dehydrated a-SiO2 surface carrying free OH groups (1.4 per nm²) alongside strained, exposed Si atoms, Si atom (in H6NSi2; bonded to 3 H and N; one of 2 alike) of reacted trisilylamine (split into H6NSi2 (on Si) and SiH3 (on O)), surface concentration Γ = 0.69 nm⁻²
functional: r²SCAN on r²SCAN+rVV10 geometries
remark: one small patch, and a learned potential made the glass; the surface is metastable, as it has a lower form; other products may be lower
Bader charge of Si (ground state): 2.73 e
Bader charge of Si (with the core hole, counting its charge): 2.07 e
adsorbate's gain of Bader electrons with the core hole (which overstates the charge transfer): 0.12

bare Si(100), with buckled dimers (p(2×2)), surface Si atom (bonded to 3 Si, and to N of the adsorbate; 0.3 Å below the adsorbate-free surface's top heavy atom; one of 2 alike) beside reacted Ta(NMe2)5 (split into C6H18N3Ta (on Si) and 2 × C2H6N (on Si)), coverage 0.85 per nm²
functional: r²SCAN on r²SCAN+rVV10 geometries
remark: other products may be lower
Bader charge of Si (ground state): 0.73 e
Bader charge of Si (with the core hole, counting its charge): -0.27 e

β-Si3N4(0001) with 6.0 F and 6.0 NH per nm², surface Si atom (bonded to F and 2 N, and to F of the adsorbate; 0.4 Å below the adsorbate-free surface's top heavy atom) beside reacted F2 (split into F (on N) and F (on Si)), coverage 0.67 per nm²
functional: r²SCAN on r²SCAN+rVV10 geometries
remark: other products may be lower
Bader charge of Si (ground state): 3.18 e
Bader charge of Si (with the core hole, counting its charge): 3.30 e